Within r2SCAN, Al4Hf12C9 (space group #164) is found to have a calculated electronic band gap of 0.00 eV.

RhAl3O6 (space group #7) was studied in r2SCAN, where its net magnetization equals 0.00 μ_B/atom.